Simulation summary

1. AlB5N6 (space group C2, No. 5), (100) face, 11.9 Å film: PBEsol+D3(BJ) (remark: doubtful: it includes the strain energy of another functional's geometry) surface energy 2.90 J/m²
2. AgCuGe2Sr (space group I-4m2, No. 119): HSE06 density of states within about 0.4 eV of the Fermi level 0.280 states/eV per atom, shear modulus (Hill average) 38.99 GPa, Young's modulus (Hill average) 98.52 GPa, elastic constant C11 127.0 GPa, elastic constant C12 22.90 GPa, elastic constant C13 51.11 GPa
3. sodium sulfite (space group P-3, No. 147), neutral sodium antisite on the sulfur site, 36-atom cell: r²SCAN net spin moment of the cell 3 μB, largest spin moment on one atom 0.964 μB
4. AlAu6Ba2Mg (space group R-3m, No. 166), (11-20) face, 10.3 Å film: HSE06 calculated band gap 0.00 eV
5. TaRu3 (space group P63/mmc), (0001) surface, 8.7 Å film: GGA-PBEsol (remark: doubtful) density of states within about 0.2 eV of the Fermi level 0.953 states/eV per atom
6. MoS4Se4W3 (space group Pm, No. 6): r2SCAN+D3(BJ) volume 19.3 Å³ per atom
7. NbRu4Ti3 (space group P4/mmm, No. 123), (110) face, 8.7 Å film: r²SCAN calculated band gap 0.00 eV
8. Bi4HfZr3 (space group Pmmn, No. 59), hafnium-site sodium, 1 in 4: MACE-MPA-0 (machine-learned potential) substitution energy 0.67 eV
9. Au5Fe (space group C2/m, No. 12): SCAN+rVV10 magnetic moment 0.55 μB per atom
10. rock-salt BaO (space group Fm-3m): HSE06 lattice constant a 5.531 Å, density 6.018 g/cm³, mean distance to the nearest neighbour 2.766 Å, mean distance from Ba to its 6 nearest neighbours 2.766 Å; vs measured: a = 5.53 Å (rock salt), density 5.992 g/cm³ (cubic, single crystal, 298 K)
11. Cs2F4O2W (space group C2/m, No. 12), oxygen-site nitrogen, 1 in 8: GGA-PBEsol (remark: doubtful) calculated widest gap near the Fermi level 1.457 eV
12. MgLa2GeO6 (space group R-3), Fe substituting for Mg, 1 in 4: LDA+U calculated widest gap near the Fermi level 3.302 eV, calculated gap between filled and empty levels 3.302 eV